DFT results

| compound | symmetry | system | functional | remark | result | observed |
|---|---|---|---|---|---|---|
| rocksalt lead telluride | Fm-3m | - | HSE06 | - | computed smallest direct band-gap energy Eg,dir 1.14 eV | smallest direct gap 0.32 eV (rocksalt, 300 K, direct) |
| Ir1 Tc1 Zr2 | Fm-3m | - | isotropic Eliashberg theory in r2SCAN | - | isotropic Eliashberg Tc (r2SCAN) 0.0 K | - |
| I1 Te4 Th1 Y1 | Pmm2 | - | r2SCAN+rVV10 | - | computed band-gap energy 0.90 eV | - |
| α-gallium oxyhydroxide | - | - | r²SCAN | - | magnetic moment per atom 0.00 Bohr magnetons per atom | - |
| Hf1 O6 Sb2 | P3 | - | r²SCAN | - | computed band-gap energy 2.31 eV | - |
| Ca2 Cl1 Cu2 | P6_3/mmc | - | r2SCAN+rVV10, from the Fermi surface | - | direction-averaged plasma frequency 4.20 eV | - |
| Br5 In1 Sn2 | I4/mcm | - | r²SCAN | - | V/N 32.2 Å³ per atom | - |
| TiOBr | Pmmn | - | r2SCAN, from the optical spectrum | - | free-carrier plasma energy 2.97 eV | - |
| LiW2N4H3 | R3m | - | vdW-DF3-opt2 | - | V/N 8.7 Å³ per atom | - |
| Cs1 Ge4 H3 Se10 | R3 | - | r2SCAN+rVV10 | - | volumetric mass density 3.62 g/cm³; energy relative to competing phases 21 meV per atom; cohesion energy 3.18 eV atom⁻¹ | - |
| Ga1 Ru2 Zr1 | Fm-3m | - | r²SCAN | - | volumetric mass density 9.82 g/cm³; DOS at the Fermi level 0.885 per eV per atom | - |
| Fr1 O10 Pb2 Ta3 | Amm2 | - | r²SCAN | or more | electron effective mass in the heaviest direction 50 m₀ | - |
| Nb2O4(TeO3) | C2 | - | r2SCAN+D4 | - | energy relative to competing phases 48 meV per atom | - |
| Ba1 Ir2 P2 | P3_121 | - | r²SCAN | - | volumetric mass density 9.54 g/cm³; energy relative to competing phases 271 meV per atom; cohesion energy 5.35 eV atom⁻¹; DOS at the Fermi level 0.35 per eV per atom | - |
| SrMg3O4 | I-42m | - | HSE06 | - | magnetic moment per atom 0.00 Bohr magnetons per atom | - |
| Al2 As4 Mg1 Si1 | I-4 | - | r2SCAN+rVV10 | - | ΔHf -0.47 eV atom⁻¹ | - |
| Br1 H4 I3 Sr4 | P3m1 | - | DD-r2SCANH with spin-orbit coupling | - | DD-r²SCANH Eg(min. direct) − Eg(fundamental) 0.62 eV | - |
| aluminum vanadate | Cmcm | temperature: 600 | r²SCAN | - | largest eigenvalue of κ_lat (r2SCAN, phonon BTE, T = 600 K) 11.30 W/mK; mean κ_lat at 600 K with no phonon–isotope scattering (r2SCAN phonon BTE) 9.98 W/mK; four-phonon contribution to the total scattering rate of heat-carrying phonons at 600 K (BTE, r2SCAN) 7 %; phonon MFP at 50% of cumulative κL at 600 K from the Boltzmann transport equation with r2SCAN 17.3 nm | - |
| Hg2 In1 Na1 O4 | C2/m | - | r²SCAN | - | volumetric mass density 7.98 g/cm³; energy relative to competing phases 23 meV per atom; cohesion energy 3.09 eV atom⁻¹ | - |
| Ni3Zn2Si4 | P-3m1 | - | r2SCAN, from the optical spectrum | - | free-carrier plasma energy 6.65 eV | - |
| Rb4 Se1 Te3 Zr1 | Pnma | gap: HSE06, wavelength: 589, thickness: 500 | r2SCAN with independent particles and HSE06's gap, where absorption reaches 1 per μm | by direct transitions alone, 0.02 eV above the indirect gap | optical absorption edge taken at α = 1 μm⁻¹ 3.12 eV | - |
| LaNiF7 | P312 | - | r2SCAN+U | - | ΔHf -2.80 eV atom⁻¹ | - |
| rocksalt zinc telluride | Fm-3m | - | r2SCAN+rVV10 | - | width of the transparency window above the lowest plasmon 0.74 eV; width of the photon-energy interval showing hyperbolic behaviour 0.00 eV; chroma 10; lightness in CIE L*a*b* colour space 72; a* (CIE 1976 L*a*b*) -3; yellowness (b*) -9 | - |
| Ba1 Mo2 N4 | I-4 | - | r2SCAN, from the optical spectrum | - | free-carrier plasma energy 2.97 eV | - |